Calculated properties

Compound; Space group; Case; Method; Remark; Result
Sn2NbS4Se2; C2/m; free-standing 2D crystal, 3 ML; HSE06+D3(BJ); -; D(E) averaged from about 0.2 eV below to about 0.2 eV above EF 0.167 states/eV per atom
VW3N4; Imm2; (100) surface, 7.1 Å film; r2SCAN; -; D(E) averaged from about 0.2 eV below to about 0.2 eV above EF 0.439 states/eV per atom
intermetallic Hf2Ti4In3; C2/m; (100) slab, slab thickness = 6.9 Å; PBEsol; -; D(E) averaged from about 0.2 eV below to about 0.2 eV above EF 1.203 states/eV per atom
yttrium germanide (YGe3); Cmcm; (110) slab, slab thickness = 3.9 Å; r2SCAN; -; D(E) averaged from about 0.2 eV below to about 0.2 eV above EF 0.448 states/eV per atom
intermetallic NbCo; P63/mmc; (10-10) slab, slab thickness = 12.9 Å; r2SCAN; -; D(E) averaged from about 0.2 eV below to about 0.2 eV above EF 1.238 states/eV per atom
Nb3Ge2; P4/mbm; -; mBEEF; -; D(E) averaged from about 0.2 eV below to about 0.2 eV above EF 0.572 states/eV per atom
intermetallic TaNbMoMn; P4mm; (110) slab, slab thickness = 11.0 Å; PBEsol; -; D(E) averaged from about 0.2 eV below to about 0.2 eV above EF 0.943 states/eV per atom
Hf6CN5; Cmmm; (010) slab, slab thickness = 20.4 Å; WC; -; D(E) averaged from about 0.2 eV below to about 0.2 eV above EF 0.257 states/eV per atom
barium copper chromium arsenide (BaCuCrAs2); I-4m2; (100) slab, slab thickness = 4.1 Å; WC; -; "D(E) averaged from about 0.2 eV below to about 0.2 eV above EF 0.304 states/eV per atom; spin polarization near the Fermi level 100 %; maximum local spin moment 3.438 μB"
Nb2MoCo; Fm-3m; -; HISS; -; "D(E) averaged from about 0.2 eV below to about 0.2 eV above EF 0.484 states/eV per atom; spin polarization near the Fermi level 42.98 %; maximum local spin moment 1.834 μB"
CaZn2GaSi; I-4m2; -; PBEsol; -; D(E) averaged from about 0.2 eV below to about 0.2 eV above EF 0.230 states/eV per atom
intermetallic Hf2WGa2; P4/mbm; (100) slab, slab thickness = 13.8 Å; r²SCAN+rVV10; -; D(E) averaged from about 0.2 eV below to about 0.2 eV above EF 0.780 states/eV per atom
AgCu4Al3; P3m1; (11-20) surface, 4.1 Å film; PBEsol; -; D(E) averaged from about 0.2 eV below to about 0.2 eV above EF 0.436 states/eV per atom
intermetallic MgPd4Sn2; R-3m; -; LDA; -; D(E) averaged from about 0.2 eV below to about 0.2 eV above EF 0.478 states/eV per atom
molybdenum silicide (MoSi2); Pnma; (001) slab, slab thickness = 16.7 Å; HISS; -; D(E) averaged from about 0.2 eV below to about 0.2 eV above EF 0.095 states/eV per atom
hcp Au; P63/mmc; (11-20) slab, slab thickness = 5.7 Å; r2SCAN; doubtful; D(E) averaged from about 0.2 eV below to about 0.2 eV above EF 0.462 states/eV per atom
palladium zinc boride (Pd6Zn2B); -; (111) slab, ~9 Å thick, indexed on the ordered crystal's axes, outermost Pd replaced by Ni; PBEsol; doubtful; D(E) averaged from about 0.2 eV below to about 0.2 eV above EF 0.818 states/eV per atom
intermetallic MnFeAl2; -; (110) slab, ~8 Å thick, outermost Fe replaced by Ru; BEEF-vdW; -; "D(E) averaged from about 0.2 eV below to about 0.2 eV above EF 0.671 states/eV per atom; spin polarization near the Fermi level -37.12 %; maximum local spin moment 2.971 μB"
Zr4GeC2As; -; (11-20) slab, ~8 Å thick, outermost Zr replaced by Hf; HSE06; -; D(E) averaged from about 0.2 eV below to about 0.2 eV above EF 0.280 states/eV per atom
iron cobalt silicide (Fe4CoSi); -; (101) slab, ~11 Å thick, indexed on the ordered crystal's axes, outermost Fe replaced by Os; PBEsol; -; "D(E) averaged from about 0.2 eV below to about 0.2 eV above EF 1.034 states/eV per atom; spin polarization near the Fermi level 6.96 %; maximum local spin moment 2.666 μB"
TaSe2; Cmce; sheet, 2 layers; HSEsol+SOC; -; D(E) averaged from about 0.2 eV below to about 0.2 eV above EF 0.503 states/eV per atom
intermetallic Y5PdIn4; P4/mmm; (101) slab, slab thickness = 10.3 Å; HSE06; -; D(E) averaged from about 0.2 eV below to about 0.2 eV above EF 0.601 states/eV per atom
magnesium lanthanum nitride (MgLa2N2); I4/mmm; (110) slab, slab thickness = 10.6 Å; MS0; -; D(E) averaged from about 0.2 eV below to about 0.2 eV above EF 0.368 states/eV per atom
intermetallic Ru4CuAl5; -; (110) slab, parent-cubic {310} orientation, thickness of about 9 Å, with replacement of the outermost ruthenium by iridium; HSE06; -; D(E) averaged from about 0.2 eV below to about 0.2 eV above EF 0.246 states/eV per atom
intermetallic RhPtPd2Ga2; -; (110) slab, ~7 Å thick, indexed on the ordered crystal's axes, outermost Ga replaced by Al; SG4; -; D(E) averaged from about 0.2 eV below to about 0.2 eV above EF 0.577 states/eV per atom
intermetallic NiAuSnBi; P3m1; -; PBEsol; -; "D(E) averaged from about 0.2 eV below to about 0.2 eV above EF 0.469 states/eV per atom; average Fermi velocity 7.504 10⁵ m/s; G_VRH 32.39 GPa; isotropic Young's modulus in the Voigt–Reuss–Hill (VRH) scheme 87.73 GPa; elastic stiffness constant C11 138.6 GPa; elastic stiffness constant C12 80.36 GPa"
ordered CaMg1.5Zn0.5; P63/mmc; (10-10) slab, slab thickness = 10.6 Å; LDA; -; D(E) averaged from about 0.2 eV below to about 0.2 eV above EF 0.789 states/eV per atom
titanium tantalum niobium nitride (Ti2TaNbN4); I4/mmm; -; PBEsol; -; "D(E) averaged from about 0.2 eV below to about 0.2 eV above EF 0.451 states/eV per atom; G_VRH 181.8 GPa; isotropic Young's modulus in the Voigt–Reuss–Hill (VRH) scheme 459.6 GPa; elastic stiffness constant C11 725.0 GPa; elastic stiffness constant C12 119.0 GPa; elastic stiffness constant C13 127.3 GPa"
intermetallic FeCoPt2; Cm; (010) slab, slab thickness = 6.7 Å; vdW-DF-cx; -; "D(E) averaged from about 0.2 eV below to about 0.2 eV above EF 1.020 states/eV per atom; spin polarization near the Fermi level -53.55 %; maximum local spin moment 3.178 μB"
intermetallic Y3ZnAl2; P-3m1; (10-10) slab, slab thickness = 4.4 Å; HSE06; -; D(E) averaged from about 0.2 eV below to about 0.2 eV above EF 0.578 states/eV per atom
magnesium vanadium nitride (MgVN2); R-3m; (11-20) slab, slab thickness = 7.2 Å; SCAN+rVV10; -; "D(E) averaged from about 0.2 eV below to about 0.2 eV above EF 0.213 states/eV per atom; spin polarization near the Fermi level 65.15 %; maximum local spin moment 1.017 μB"
intermetallic Ba2AgIn2; C2/m; (010) slab, slab thickness = 7.8 Å; PBEsol; -; D(E) averaged from about 0.2 eV below to about 0.2 eV above EF 0.674 states/eV per atom